First-principles data

AlRuLa2O6 (space group P4/mmm), at p = 5 GPa by PBE (remark: doubtful) -> highest spin magnetic moment among all atomic sites 0.154 μ_B
Sn3Si5 (space group Cmm2), in the Ge3Si5 lattice by r2SCAN -> D(E) averaged from about 0.2 eV below to about 0.2 eV above EF 0.027 states/eV per atom
MoV2WO10 (space group P-4) by PET-OMat-S+D3(BJ) (machine-learned potential) -> average volume per atom 13.6 Å^3/atom
Ta (space group Im-3m) by BLYP -> D(E) averaged from about 0.2 eV below to about 0.2 eV above EF 1.433 states/eV per atom, Fermi-surface average of vF 5.725 10⁵ m/s